Calculated properties

At the r2SCAN+rVV10 level, the (111) surface of SbBr3 (space group Pnma) shows a surface energy γ of 0.15 J/m^2. According to r2SCAN meta-GGA, the (102) TaCuK2O4 surface (space group P4/mmm) has a surface energy γ of 0.78 J/m^2. According to r2SCAN+rVV10, the (01-1) MoZn3Hg8Te12 surface (space group P1) has a surface energy γ of 0.34 J/m^2. At the r2SCAN meta-GGA level, the (103) Zn2HgMgS4 surface (space group I-42m) shows a surface energy γ of 0.61 J/m^2. According to r2SCAN meta-GGA, the (210) InHg2CuS4 surface (space group Pmn21) has a surface energy γ of 0.33 J/m^2. According to r2SCAN meta-GGA, the (110) PtBa2Te surface (space group Fm-3m) has a surface energy γ of 0.39 J/m^2. At the DFT (PBEsol) level, the (0001) surface of CaNi4B (space group P6/mmm) (no spin) shows a surface energy γ of 1.97 J/m^2. At the r2SCAN meta-GGA level, the (112) TaAgN2 surface (space group I-42d) (remark: may be polar) shows a surface energy γ of 1.98 J/m^2. According to r2SCAN meta-GGA, the (12-30) Mn12Th2P7 surface (space group P-6) has a surface energy γ of 1.57 J/m^2. According to r2SCAN meta-GGA, the (001) Ca3Sr5Si4 surface (space group Pm) has a surface energy γ of 0.64 J/m^2. According to r2SCAN+rVV10, the (010) Bi4Hg3Sb2 surface (space group P-1) (remark: perhaps lowered by a distortion) has a surface energy γ of 0.40 J/m^2. According to r2SCAN meta-GGA, the (113) CuEr2Ge6 surface (space group Amm2) has a surface energy γ of 0.90 J/m^2.